With DFT (r2SCAN), we obtain for hexagonal EuMgZn in P-62m a net spin moment of 2.6 μB per atom.
Calculations on FeP5O15 in P21/m with r2SCAN+U+rVV10 yield a net spin moment of 0.3 μB per atom.
With r2SCAN+U, we obtain for pyroxmangite (MnSiO3) in P-1 a net spin moment of 0.0 μB per atom.
With r2SCAN+U, we obtain for Rb3UF7 in Cm a net spin moment of 0.2 μB per atom.
With DFT (r2SCAN), we obtain for VCr in Pm-3m a net spin moment of 0.4 μB per atom.
With DFT (r2SCAN), we obtain for monoclinic Sc4Ag3Zn2 in C2/m a net spin moment of 0.1 μB per atom.
With r2SCAN+U, we obtain for orthorhombic Nb2WO7F in Cmmm a net spin moment of 0.0 μB per atom.
With DFT (r2SCAN), we obtain for hexagonal Sc2CrGa3 in P6_3/mmc a net spin moment of 0.5 μB per atom.
Calculations on monoclinic CaPdNpSe3 in P2_1/m with DFT (r2SCAN) yield a net spin moment of 0.6 μB per atom.
With DFT (r2SCAN), we obtain for TiAu4 in Immm a net spin moment of 0.2 μB per atom.
With r2SCAN+U, we obtain for orthorhombic ordered Ba0.5Sr1.5CuCoO6 in Cmm2 a net spin moment of 0.0 μB per atom.
With DFT (r2SCAN), we obtain for Ce2Ni3PtSi4 in P-4m2 a net spin moment of 0.0 μB per atom.
Calculations on MoCr5 in Cmmm with DFT (r2SCAN) yield a net spin moment of 0.0 μB per atom.
With DFT (r2SCAN), we obtain for MnPdCuAu in I-4m2 a net spin moment of 0.0 μB per atom.
Calculations on Ca4MnN4 in P-1 with DFT (r2SCAN) yield a net spin moment of 0.0 μB per atom.
Calculations on ilmenite-type manganese metastannate with r2SCAN+U yield a net spin moment of 0.0 μB per atom.
Calculations on triclinic Li8Ti4O11 in P1 with r2SCAN+U yield a net spin moment of 0.0 μB per atom.
With DFT (r2SCAN), we obtain for Fe2CrSe4 in Cm a net spin moment of 0.0 μB per atom.
Calculations on monoclinic FeSe3O9 in Cc with r2SCAN+U yield a net spin moment of 0.0 μB per atom.
With DFT (r2SCAN), we obtain for monoclinic La3CoSn3 in C2/m a net spin moment of 0.0 μB per atom.
With DFT (r2SCAN), we obtain for monoclinic Cu3Cr(PO4)4 in Pm a net spin moment of 0.1 μB per atom.
With DFT (r2SCAN), we obtain for monoclinic monostrontium ruthenate in C2/c a net spin moment of 0.1 μB per atom. In experiments on SrRuO3 (Pnma), the saturation moment per atom is 0.32 μB.
Calculations on orthorhombic V5Mn in Cmmm with DFT (r2SCAN) yield a net spin moment of 0.0 μB per atom.
With r2SCAN+U+rVV10, we obtain for orthorhombic CoMoSeO6 in P2_12_12 a net spin moment of 0.0 μB per atom.
Calculations on monoclinic Ca2LaMn4AmO12 in Pm with r2SCAN+U yield a net spin moment of 1.0 μB per atom.
Calculations on Ca2FeRuB2 in P-4m2 with r2SCAN+rVV10 yield a net spin moment of 0.3 μB per atom.
With DFT (r2SCAN), we obtain for orthorhombic CePtAl2 in Cmcm a net spin moment of 0.0 μB per atom.
With DFT (r2SCAN), we obtain for trigonal Ca3Mg2Ni2As4 in P-3m1 a net spin moment of 0.1 μB per atom.
With r2SCAN+U+rVV10, we obtain for rhombohedral Cs2MgNiBr6 in R-3m a net spin moment of 0.0 μB per atom.
With r2SCAN+U, we obtain for Li3Ni2CoO6 in C2/m a net spin moment of 0.0 μB per atom.
With DFT (r2SCAN), we obtain for rhombohedral Sc3Zn7Ga2 in R-3m a net spin moment of 0.0 μB per atom.
Calculations on tetragonal Cs2RbNpF8 in I-4m2 with r2SCAN+U yield a net spin moment of 0.2 μB per atom.